Computed values

r2SCAN run on substitutional Y replacing Hf at the monoclinic HfO2 (011) twin boundary, replacing Hf 1.6 Å from the boundary plane, charge state of -1, 1.13 nm² of boundary per solute (remark: not checked against measurements; no finite-size charge correction; the two grains differ in potential) finished: segregation energy from a substitutional site in bulk HfO2 (negative if bound) = -0.93 eV